When Zr_{Si} in β-Si3N4 is calculated with r²SCAN (remark: the spin is unsure), the unpaired electrons (charge 0) is 0.0, the unpaired electrons (charge -1) is 1, the unpaired electrons (charge -2) is 0.0, the unpaired electrons (charge -4) is 0.0 and the local moment on the Zr atom (charge -1, in its PAW sphere) is 0.42 μB. When Ge_{Mo} in rhombohedral MoS2 is calculated with r2SCAN+rVV10 (remark: the spin is unsure), the unpaired electrons (charge 0) is 2, the unpaired electrons (charge -1) is 1, the unpaired electrons (charge -2) is 0.0, the local moment on the Ge atom (charge 0, in its PAW sphere) is 0.01 μB and the local moment on the Ge atom (charge -1, in its PAW sphere) is 0.00 μB. When Na_{Al} in α-Al2O3 is calculated with r²SCAN, the unpaired electrons (charge -1) is 1 and the unpaired electrons (charge -2) is 0.0. When As_{B} in c-BP is calculated with r²SCAN, the unpaired electrons (charge +2) is 0.0, the unpaired electrons (charge +1) is 1, the unpaired electrons (charge 0) is 0.0 and the local moment on the As atom (charge +1, in its PAW sphere) is 0.07 μB.